Computed values

| compound | space group | method | remark | highest Γ-point phonon frequency [cm⁻¹] |
|---|---|---|---|---|
| MnHgPI | #156 | PET-OMat-S (machine-learned potential) | without LO-TO splitting | 267 |
| NbSi3C2Ge2 | #38 | GFN1-xTB (tight binding) | doubtful: it relaxed to a cell whose proportions differ from the given one's by over 8%; without LO-TO splitting | 865 |